VW₃MoC₄N (Cm), +1.5% strain applied along the [100] axis
functional: r2SCAN
density of states N(E) averaged over approximately EF ± 0.2 eV: 0.145 states/eV per atom
strain energy: 5.420 meV per atom
σ (uniaxial, tension positive): 11.53 GPa